{"compound": "Si", "space_group": "Fd-3m", "system": "in compression along [110], other stresses relaxed", "method": "DFT-r2SCAN", "E_strain at 12% compressive strain [meV atom⁻¹]": 182.1, "E_strain at 14% compressive strain [meV atom⁻¹]": 245.7, "E_strain at 15% compressive strain [meV atom⁻¹]": 278.7, "E_strain at 16% compressive strain [meV atom⁻¹]": 311.2}